pristine rhodium (111) substrate, Cl atom (in CH3AlCl; bonded to Al, and to Rh of the surface) of reacted AlMe2Cl (split into CH3AlCl (on Rh) and CH3 (on Rh)), coverage 1.01 per nm² / r2SCAN ΔSCF on r2SCAN+rVV10 geometries (remark: not checked against measurements; other products may be lower) / core-level Cl 2p3/2 binding-energy shift (relative to Cl bonded to Al in gaseous AlMe2Cl, after adding the adsorbate-free surface's work function): -1.70 eV / initial-state part of the Cl 2p3/2 shift (relative to Cl bonded to Al in gaseous AlMe2Cl, after adding the adsorbate-free surface's work function): 1.31 eV / final-state (screening) part of the Cl 2p3/2 shift (relative to Cl bonded to Al in gaseous AlMe2Cl, after adding the adsorbate-free surface's work function): -3.01 eV
bare Ir(111), Cl atom (bonded to Al, and to Ir of the surface; one of 2 alike) of intact adsorbed AlCl3, coverage 0.98 per nm² / r2SCAN ΔSCF on r2SCAN+rVV10 geometries (remark: not checked against measurements) / chemical shift of the chlorine 2p3/2 binding energy relative to chlorine bonded to aluminum in AlCl<sub>3</sub> vapour, corrected by adding the work function of the adsorbate-free surface: -2.43 eV / Cl 2p3/2 CLS in the initial-state approximation, relative to Cl bonded to Al in gas-phase AlCl<sub>3</sub>, after addition of the adsorbate-free slab's work function: 0.66 eV / electronic relaxation part of the work-function-corrected chlorine 2p3/2 XPS shift vs. Cl attached to Al in AlCl<sub>3</sub> vapour (Φ of the adsorbate-free surface added): -3.09 eV
Mo(110), with half a layer of O in threefold hollows (2×1), Cl atom (bonded to 3 Mo of the surface) of reacted SiH2Cl2 (split into ClH2Si (on O) and Cl (on Mo)), coverage 0.89 per nm² / RPBE ΔSCF on r2SCAN+rVV10 geometries (remark: not checked against measurements; other products may be lower) / chemical shift of the chlorine 2p3/2 binding energy relative to chlorine bonded to silicon in SiH<sub>2</sub>Cl<sub>2</sub> vapour, corrected by adding the work function of the adsorbate-free surface: -2.36 eV
AlN(0001), with NH2 on three in four of the top Al atoms and NH3 on the rest, Cl atom (bonded to Al of the surface; accepting 4 H bonds from N) of reacted SiCl4 (split into Cl3H2NSi (with NH2 from the slab, with no bond to the surface) and Cl (on Al)), coverage 1.00 per nm² / HSE06 ΔSCF on r2SCAN+rVV10 geometries (remark: not checked against measurements; the slab has an unscreened polarization field; other products may be lower) / Cl 2p3/2 XPS chemical shift referenced to the Cl atom bonded to Si in the free SiCl<sub>4</sub> molecule: -3.81 eV
pristine tungsten (110) substrate, Cl atom (bonded to 3 W of the surface; one of 3 alike) of reacted Si2Cl6 (split into ClSi (on W), Cl2Si (on W) and 3 × Cl (on W)), coverage 0.88 per nm² / RPBE ΔSCF on r2SCAN+rVV10 geometries (remark: not checked against measurements; other products may be lower) / chemical shift of the chlorine 2p3/2 binding energy relative to chlorine bonded to silicon in Si<sub>2</sub>Cl<sub>6</sub> vapour, corrected by adding the work function of the adsorbate-free surface: -2.00 eV
bare Cu(111), Cl atom (bonded to 3 Cu of the surface) of reacted ZnCl2 (split into ClZn (on Cu) and Cl (on Cu)), coverage 1.14 per nm² / RPBE ΔSCF on r2SCAN+rVV10 geometries (remark: not checked against measurements; other products may be lower) / chemical shift of the chlorine 2p3/2 binding energy relative to chlorine bonded to zinc in ZnCl<sub>2</sub> vapour, corrected by adding the work function of the adsorbate-free surface: -3.04 eV
hydrogen-passivated Si(111) surface with one H per outermost Si atom, Cl atom (bonded to Si of the surface; one of 2 alike) of reacted Cl2 (split into 2 × Cl (on Si)), coverage 0.87 per nm² / r2SCAN ΔSCF on r2SCAN+rVV10 geometries (remark: not checked against measurements; other products may be lower) / Cl 2p3/2 core-electron binding energy shift (ΔCEBE) relative to Cl bound to Cl in an isolated Cl<sub>2</sub> molecule: -4.32 eV / Cl 2p3/2 BE shift due to initial-state effects (reference: Cl attached to one Cl in an isolated Cl<sub>2</sub> molecule): -1.75 eV / screening contribution to the Cl 2p3/2 binding energy shift vs. Cl bonded to Cl in gaseous Cl<sub>2</sub>: -2.57 eV
OH-terminated α-cristobalite SiO<sub>2</sub>(101) bearing 4.9 single Si–OH groups per square nanometer, Cl atom (bonded to Al; one of 5 alike) of intact adsorbed Al2Cl6, coverage 0.61 per nm² / HSE06 ΔSCF on r2SCAN+rVV10 geometries (remark: not checked against measurements; partly dissociated, with a bond stretched by over 18%; at best metastable, as a reacted form is lower) / Cl 2p3/2 XPS chemical shift referenced to the Cl atom bonded to Al in the free Al<sub>2</sub>Cl<sub>6</sub> molecule: -0.93 eV